First-principles data

We ran rev-vdW-DF2//r²SCAN+rVV10 on the reaction BuPO3H2 → C4H10O3P* + H* (by C-H scission; BuPO3H2 = butylphosphonic acid) on bare Co(0001) slab (1.47 nm² cell) (remark: r2SCAN+rVV10 missed its lab check on barriers) and found that its activation barrier relative to the adsorbed state is 0.90 eV and its TS energy relative to separated reactants is -0.35 eV.
When the gas-phase dissociative ionization e⁻ + CH2I → CHI + H⁺ + 2 e⁻ is calculated with B2GP-PLYP-D3(BJ)//ωB97X-D3(BJ) (remark: not checked against measurements; a ground state's spin is unsure), the thermodynamic threshold energy at 0 K is 18.02 eV.
We ran r²SCAN + Kubo-Greenwood on PBEsol geometries on randomly located nitrogen interstitial defects (N_i) in titanium disilicide (space group #70) (6.2 per 100 lattice sites, atoms at rest, averaged over directions) (remark: not checked against measurements) and found that its electrical resistivity in the T → 0 limit is 97.0 μΩ-cm and its specific residual resistivity of the defects ρ_0/c is 16 μΩ cm per % of sites.
When the reaction N-H* + Ta(NMe2)5 → N-Ta(NMe2)4* + HNMe2 (Ta(NMe2)5 = pentakis(dimethylamido)tantalum) on amorphous Si₃N₄ with 4.3 NH₂ and 4.3 NH per 100 Å² of surface (1.16 nm² cell) is calculated with r²SCAN+rVV10 (remark: one patch of a glass that a learned potential made; the slab has a lower form), the atoms-in-molecules (AIM) charge of the reacting H atom at the transition state is 0.47 e and the atoms-in-molecules (AIM) charge of the reacting Ta atom at the transition state is 2.69 e.
We ran transition-state theory on HSE06-D3(BJ)//r²SCAN+rVV10 on MoO2Cl2 adsorbed on a full inhibitor layer of bis(dimethylamino)dimethylsilane (bound by SiMe2(NMe2)2 + H* → SiC4H12N* + C2H7N; 0.7 per nm²) on methyl-terminated amorphous SiO₂ with residual OH (2.8 Si-CH₃ and 1.4 OH per nm²), a model of SiOCH (1.45 nm² cell, gas at 10 Pa) (remark: not checked against measurements; one patch of a glass that a learned potential made; the slab may have a lower form; with estimated vibrations) and found that its log10 θ_eq of the intact molecule at 400 °C, neglecting reactions is -8.3.
When the Mg_Zn–V_Zn complex in B4 zinc oxide (charge +1, spin 3/2, about Cs symmetry, nucleus: Zn with 4 O at 1.94 to 2.00 Å, 2.0 Å from the atom with the most spin, mean of 2 alike, the higher in isotropic coupling's size of 2 such) is calculated with HSE06 (remark: the isotropic part lacks core polarization), the isotropic hyperfine coupling constant of ⁶⁷Zn is -6.36 MHz and the ⁶⁷Zn anisotropic hyperfine constant b (A∥ = a + 2b) is -0.62 MHz.
We ran r2SCAN on manganese-doped ZrO₂ in the polar Pca2_1 phase, Mn on 3.12% of cation sites with compensating V_O on 1.56% of O sites (stress-free, one quasi-random Zr31MnO63 cell, uniform polarization reversal with oxygen crossing the cation planes, through Pbcm) (remark: not checked against measurements) and found that its ferroelectric switching barrier is 137.3 meV per formula unit, its energy difference between the reversed and initial states at fixed dopant positions is 0.0 meV per formula unit and its half the switched polarization along c is 66.6 μC/cm².
When CoCp(CO)2 adsorbed on Si(100)-(2×1), with one OH and one H on each dimer, and every OH on the same side of the row (coverage 0.85 per nm², intact) is calculated with rev-vdW-DF2//r²SCAN+rVV10 (remark: not checked against measurements), the binding energy to the surface (negative if bound) is -0.55 eV.